Calculated properties

gas-phase dissociative electron attachment e⁻ + AsMe2(NEt2) → AsMe2 + NEt2⁻ by ωB97M-V//ωB97X-D3(BJ) (remark: not checked against measurements) => minimum energy thermochemically required for the reaction at 0 K 1.69 eV
diffusion of the interstitial C along the coincidence interface of tetragonal MoSi2(110) with bcc Ta(110), matched at 3:7 surface cells, rotated by 24.7°, Ta strained by 1.4% and -3.1% by GGA-PBEsol (remark: the same calculation in r2SCAN missed its lab check; an idealized interface; the defect probably lies lower away from the interface) => segregation energy relative to the same defect in bulk MoSi2 (negative = favourable) -4.69 eV
I-adsorbed Ru(0001) (θ = 11.9 I/nm², initially adsorbate-free surface), 0.76 nm² cell by r²SCAN+rVV10 (remark: a rebuilt layer, which a real surface needn't reach; from a provisional projection) => average per-bond I–Ru ICOHP of introduced iodine (coordinated by 2 Ru, at least one exceeding its height by more than 0.6 Å) -2.25 eV, mean ICOBI per I–Ru bond for added I coordinated to 2 Ru and lying more than 0.6 Å below at least one of them 0.44
glassy InGaZnO4, O atom (bonded to 2 In and 2 Zn; 3.04 Å from the defect) at an O vacancy holding one H (charge -1; as H on metal; the missing O was bonded to 2 In and 2 Zn; nearest metals Zn at 1.8 Å, Zn at 2.0 Å, In at 2.1 Å, In at 2.6 Å and Zn at 3.8 Å) by LAK on r²SCAN geometries (remark: such values missed their lab check; a learned potential made the glass; it may ionize in a larger cell; metals trap two of the electrons, and in HSE06 such forms are almost never as stable as charge +1) => C_Q(¹⁷O) -3.11 MHz